Simulation summary

free-standing (112) slab of tetragonal (P42/nmc) ZrO₂ with 10 cation layers, indexed on a 3.6 × 3.6 × 5.2 Å cell, bare by r2SCAN+rVV10 (remark: not checked against measurements) → in-plane polar displacement of cations relative to anions at the film centre (magnitude) 0.024 Å, size of the out-of-plane polar shift between the cation and anion sublattices in the middle of the film 0.000 Å
free-standing (110) slab of tetragonal (P42/nmc) Hf₀.₅Zr₀.₅O₂ with 8 cation layers, indexed on a 3.6 × 3.6 × 5.2 Å cell, Hf and Zr in alternate planes, with 2 × (O replaced by 2 F) on each face per 26 Å² cell by r2SCAN+rVV10 (remark: not checked against measurements; it may have no barrier to the lower form; only metastable) → in-plane polar displacement of cations relative to anions at the film centre (magnitude) 0.104 Å, size of the out-of-plane polar shift between the cation and anion sublattices in the middle of the film 0.002 Å
freestanding (100)-oriented antipolar Pbca HfO₂ thin film with a thickness of 6 cation layers, indexed on a 10.0 × 5.2 × 5.0 Å cell, with 1 × (O added as a peroxide) on each face per 26 Å² cell by r2SCAN+rVV10 (remark: not checked against measurements) → in-plane polar displacement of cations relative to anions at the film centre (magnitude) 0.057 Å, size of the out-of-plane polar shift between the cation and anion sublattices in the middle of the film 0.000 Å
a free-standing (100) film of 4 cation layers cut from rutile (P42/mnm) SnO2, bare by r2SCAN+rVV10 (remark: not checked against measurements) → in-plane polar displacement of cations relative to anions at the film centre (magnitude) 0.081 Å, size of the out-of-plane polar shift between the cation and anion sublattices in the middle of the film 0.000 Å
free-standing rutile (P42/mnm) TiO₂(100) slab with 6 cation layers, 2×2 cell, with 3 × (O replaced by 2 F) on each face per 54 Å² cell by r2SCAN+rVV10 (remark: not checked against measurements) → in-plane polar displacement of cations relative to anions at the film centre (magnitude) 0.034 Å, size of the out-of-plane polar shift between the cation and anion sublattices in the middle of the film 0.000 Å
free-standing α-Al₂O₃(011̄2) slab (corundum, R3̄c) with 5 cation layers, indexed on a 4.8 × 4.8 × 13.0 Å cell, bare by r2SCAN+rVV10 (remark: not checked against measurements) → in-plane polar displacement of cations relative to anions at the film centre (magnitude) 0.018 Å, size of the out-of-plane polar shift between the cation and anion sublattices in the middle of the film 0.018 Å